Compound	Space group	Case	Functional	Remark	Result
cubic RuPdP	F4̄3m	-	optB88-vdW	-	atomic volume 15 Å3/atom
tetragonal La₃Sn₄Bi	I4/mcm	neutral vacant Bi site (VBi), periodic cell with 32 atoms	r²SCAN	-	mean outward NN displacement Δr around the defect -0.028 angstrom; greatest distance moved by any host atom 0.079 angstrom
cubic Mg₇Au	Fm3̄m	substitutional Mn on the Mg site (MnMg) (next to 12 Mg), substituted fraction x = 1/56	LDA	-	spin polarization near the Fermi level -1.59 %; maximum site-projected spin moment 3.097 μB
triclinic LaYTiO₅	P1	neutral Ti on the La site (TiLa), periodic cell with 32 atoms	GAM	-	total magnetic moment per cell 1 μB; maximum site-projected spin moment 0.670 μB
(112̄0) rhombohedral Sc₂SbS surface	R3̄m	9.5 Å slab	LDA	doubtful: it includes the strain energy of another functional's geometry	specific surface energy 1.1 J m⁻²
tetragonal CaLa₂Zn	P4/mmm	neutral interstitial La (Laᵢ), periodic cell with 32 atoms	r²SCAN	-	DOS within ~0.4 eV of EF 1.097 states/eV per atom
cubic Ti₆Ir₇Al₁₆	Fm3̄m	substitutional Mn on the Ir site (MnIr) (site 1 of 2), substituted fraction x = 1/7	PBEsol	-	DOS within ~0.4 eV of EF 0.591 states/eV per atom; spin polarization near the Fermi level -6.38 %; total magnetic moment per cell 2.349 μB; maximum site-projected spin moment 1.682 μB
(112̄0) trigonal HgZn₃S₄ surface	P3m1	5.8 Å slab	HISS	-	calculated band gap Eg 3.5 eV
monoclinic SnSi₃CGe₃	Pm	substitutional P on the Ge site (PGe) (site 3 of 6), substituted fraction x = 1/12	r²SCAN	-	DOS within ~0.4 eV of EF 0.099 states/eV per atom
monoclinic Pd₂SeS₃	P2₁	substitutional Bi on the Se site (BiSe), substituted fraction x = 1/4	MACE-MPA-0 (machine-learned potential)	doubtful: it includes the strain energy of another functional's geometry	substitutional energy 0.5 eV
orthorhombic SnO	Pca2₁	-	rev-vdW-DF2	-	electron band mass 0.53 m_e
(101̄0) trigonal TiMoN₂ surface	P3̄m1	7.4 Å slab	SevenNet-l3i5 (machine-learned potential)	-	specific surface energy 1.6 J m⁻²
monoclinic La₄Zn₄AlIn₃	Pm	-	r²SCAN	-	shear sound speed (polycrystalline) 2.402 km/s; θD from the mean sound velocity 271.1 K
(101̄0) hexagonal WRu₅ surface	P6̄2m	8.2 Å slab	HSE06	-	DOS within ~0.2 eV of EF 0.896 states/eV per atom
IrPtSi	F-43m	(110) surface, 9.9 Å film	r²SCAN	-	DOS within ~0.2 eV of EF 0.406 states/eV per atom
(110) cubic BaSrMgIn surface	F4̄3m	11.7 Å slab	EV93	-	workfunction 2.1 eV